Simulation summary

r2SCAN gives rhombohedral ZrTa₄Mn₅ intermetallic (#166) a modulus of rigidity of 112 GPa and a Young's modulus of 288 GPa.
r2SCAN+rVV10 predicts that Ga2Te3 (Cmcm) has a net spin moment of 0.00 μB per atom.
r2SCAN predicts that a triclinic CaO₆SrVW(010) slab (#2) has a surface energy of 1.41 J/m².
r2SCAN+U gives Al2VO4 (P4122) a net spin moment of 0.00 μB per atom.